Ag3Al5 (P2/m), neutral Al vacancy (next to 3 Ag and 9 Al), 32-atom cell
functional: DFT (r2SCAN)
density of states within about 0.4 eV of the Fermi level: 0.310 states/eV per atom

NbS (P3m1), Zr substituting for Nb, 1 in 18
functional: hybrid DFT (HSE06)
density of states within about 0.4 eV of the Fermi level: 0.485 states/eV per atom

InGa5PAs5 (P2), Cd substituting for Ga (site 2 of 3), 1 in 10
functional: PET-OMat-S (machine-learned potential)
substitution energy: 0.85 eV

CaMnF6 (P312), neutral Mn interstitial, 24-atom cell
functional: DFT (r2SCAN)
largest shift of a host atom: 0.367 Å

Ga₃PAsSb (Cm)
functional: r2SCANh
calculated widest gap near the Fermi level: 0.566 eV
calculated gap between filled and empty levels: 0.566 eV

InAlSe₂ (C2/c), (001) slab, 7.4 Å film
functional: hybrid DFT (HSE06)
calculated smallest direct gap: 2.036 eV

CaTiIr₂Ge (I4̄m2)
functional: DFT-LDA
remark: doubtful: it includes the strain energy of another functional's geometry
formation energy: -0.68 eV per atom

Mg2NiGa3 (Cmcm), (010) surface, 12.7 Å film
functional: DFT (PBEsol)
work function: 3.98 eV